We ran r2SCAN on a neutral Te vacancy (site 3 of 8) in BeCd2Zn5Te8 in R3m (48-atom cell) and found that its calculated max. energy gap near E_F is 1.177 eV and its calculated gap between the highest occupied and lowest unoccupied levels is 1.177 eV.

When Ga substituting for Al in Al2MnWO8 in Cmmm (1 in 4) is calculated with r2SCAN, the cell length a is 6.238 Å, the lattice parameter b is 6.513 Å, the cell parameter along the c axis is 5.756 Å, the mean dopant–neighbour distance over the 6 closest atoms is 1.965 Å and the relative change in volume per atom is 1.484 %.

When a neutral interstitial O atom in tetragonal Pd4Sb3SnSr2 in P-4m2 (30-site supercell, all Δμ = 0 relative to the elemental phases) is calculated with HSE06 (remark: doubtful: it includes the strain energy of another functional's geometry), the E_form is -1.74 eV.

We ran r2SCAN on a neutral S vacancy defect in hexagonal C2MgSSc4 in P-6m2 (simulation box of 32 atoms) and found that its average outward movement of the atoms coordinating the defect site is 0.011 Å and its maximum host-atom displacement Δr_max is 0.025 Å.

We ran r2SCAN on trigonal Ba3O9SrTa2 in P-3m1 and found that its compression modulus is 109 GPa.

We ran optPBE-vdW on a neutral interstitial H atom in rhombohedral AgPt3Sc4 in R-3m (simulation box of 32 atoms) and found that its density of electronic states g(E) within roughly 0.4 eV on either side of the Fermi level is 0.712 states/eV per atom.

We ran HSE06 on the (11-20) surface plane of trigonal S3SrY2 in P-3m1 (film thickness 4.0 Å) and found that its density of electronic states g(E) within roughly 0.2 eV on either side of the Fermi level is 0.398 states/eV per atom.

When cubic NpSb4Y3 in Pm-3m is calculated with HSE06, the magnetization M is 0.48 Bohr magnetons per atom.